Ga4NPAs2 (P-4m2) by HISS -> calculated largest spacing between adjacent energy levels near the Fermi level 1.170 eV, calculated energy gap between occupied and unoccupied states 1.170 eV
CaMg₃C₄O₁₂ (R32), point defect P_O (site 2 of 3), substitution level 1/24 by MACE-MPA-0 (machine-learned potential) -> ΔE_sub 6.68 eV
Sc₃HfPt₁₂ (P4/mmm), neutral point defect V_Pt (site 1 of 5), 32-atom supercell by DFT-LDA -> electronic DOS in a window of about ±0.4 eV centered on the Fermi energy 0.557 states/eV per atom
NbMo2CrN4 (P3m1), B substituting for N (next to 6 Mo), 1 in 16 by MS0 (remark: doubtful: it includes the strain energy of another functional's geometry) -> ΔE_sub 0.34 eV
AgCu₆(110) surface (Immm), film 8.4 angstroms in thickness by r²SCAN+SOC -> calculated energy gap 0.00 eV
Hf₃RhAu₂Al₃ (P6̄2m) by r2SCAN meta-GGA -> electronic DOS in a window of about ±0.2 eV centered on the Fermi energy 0.436 states/eV per atom
HfTi₂Ga₂(100) surface (P4/mbm), film 3.6 angstroms in thickness by PET-MAD-S 1.6 (machine-learned potential) -> surface energy σ 2.20 J/m2
VMo₂(001) surface (I4/mmm), film 18.4 angstroms in thickness by HISS (remark: doubtful: it includes the strain energy of another functional's geometry) -> surface energy σ 4.33 J/m2
InNiSn (F4̄3m), neutral point defect In_Ni, 24-atom supercell by HSE06 hybrid DFT -> electronic DOS in a window of about ±0.4 eV centered on the Fermi energy 0.277 states/eV per atom
V₂TaMoS₈ (P6̄m2), point defect I_S (site 4 of 4), substitution level 1/24 by r²SCAN-L -> electronic DOS in a window of about ±0.4 eV centered on the Fermi energy 0.350 states/eV per atom, spin polarization ratio near the Fermi energy -31.73 %, net μ_spin per cell 6.438 μB, highest spin moment of any atom 0.997 μB
Pb3SrO4 (Cmmm) by TASK (remark: doubtful) -> harmonic average of the effective mass of holes over crystal directions 0.205 m₀
SrBi₂O₆ (P3̄1m) by r2SCAN meta-GGA -> strong-absorption onset (α = 10 μm⁻¹) 2.799 eV, reflectance R at λ = 589 nm 16.14 %, refractive index n (λ = 589 nm) 2.341, imaginary refractive index (589 nm) 0.067, refractive index n (λ = 193 nm) 2.130, imaginary refractive index (193 nm) 0.591
MgHg₂ZnTe₄(112̄0) surface (R3m), film 9.0 angstroms in thickness by HSE06 hybrid DFT -> calculated smallest direct gap 1.857 eV
ZrSeTe, neutral point defect Te_Se in a sheet, 48-atom cell, chemical potentials of the pure elements by BEEF-vdW (remark: doubtful: it includes the strain energy of another functional's geometry) -> E_form 0.75 eV
Ca₂AuN (Cmcm), point defect Bi_Au, 25% Bi doping by r²SCAN+D3(BJ) (remark: doubtful: the moment doesn't fit the electron count, so bands are partly filled on this k-mesh) -> calculated energy gap between occupied and unoccupied states 0.000 eV
CoAg₃TiAl₃ (P2) by MACE-MPA-0 (machine-learned potential) -> formation energy per atom -0.03 eV per atom
ScPd₇Ga₂(100) surface (I4/mmm), film 6.0 angstroms in thickness by HSE06 hybrid DFT -> calculated energy gap 0.00 eV
Ba₂Mg₄In₃Ga (C222) by MS-PBEl -> electronic DOS in a window of about ±0.4 eV centered on the Fermi energy 0.613 states/eV per atom
Ca3Mg4 (I4/mmm) by GGA-PBEsol -> formation energy per atom -0.05 eV per atom
BaAg₃Te₃ (R3̄), neutral point defect V_Ba, 28-atom supercell by vdW-DF3-opt2 -> electronic DOS in a window of about ±0.4 eV centered on the Fermi energy 0.747 states/eV per atom
As₂Se₃ (C2/m), point defect Nb_As (3-fold site), substitution level 1/12 by PBEsol+SOC (remark: doubtful) -> net μ_spin per cell 0.496 μB, highest spin moment of any atom 0.368 μB, highest atom-resolved orbital moment m_L in absolute value 0.023 μB
K₂CdSbH(010) surface (P2₁/m), film 9.6 angstroms in thickness by r2SCAN meta-GGA -> surface energy σ 0.34 J/m2
Ni₃Bi₂Te₂, (001)-oriented slab, ≈12-Å-thick layer with the outermost Bi substituted by Sb, indices in the ordered crystal's lattice basis by GGA-PBEsol -> electron work function 4.59 eV
Mn₂Rh₃Ge, (010)-oriented slab, ≈13-Å-thick layer with the outermost Mn substituted by Fe, indices in the ordered crystal's lattice basis by HSE06 hybrid DFT -> electron work function 4.66 eV
Zr2MoCu (P4/mmm), (110) surface, 7.1 Å film by GGA-PBEsol -> electron work function 4.27 eV
ScNi₂P₂ (P3̄m1), point defect Nb_Sc, substitution level 1/6 by AM05 -> electronic DOS in a window of about ±0.4 eV centered on the Fermi energy 0.686 states/eV per atom
AuSn(001) surface (Pnma), film 11.1 angstroms in thickness by HSEsol -> electron work function 4.28 eV
Fe₄Al₃ (I4/mmm) by MEAM (force field) (remark: without LO-TO splitting) -> top zone-centre optical mode 358 cm-1
Zr₃Ga₅(100) surface (Cmcm), film 8.8 angstroms in thickness by PET-OMAD-S (machine-learned potential) -> surface energy σ 1.89 J/m2
LiBa₄Ta₃O₁₂ (Im3̄m), neutral point defect V_Ba, 40-atom supercell by r2SCAN meta-GGA -> average outward movement of the atoms coordinating the defect site 0.070 Å, maximum host-atom displacement 0.148 Å
CsLiPbSe2, (001) film, about 10 Å thick (on the ordered crystal's own axes), with Rb for the outermost Cs by r2SCAN meta-GGA -> ionisation energy 4.21 eV
GaAl₅P₃Sb₃ (Pmm2), neutral point defect V_Al (next to 4 P), 24-atom supercell by AM05+SOC (remark: doubtful) -> net μ_spin per cell 0.048 μB, highest spin moment of any atom 0.004 μB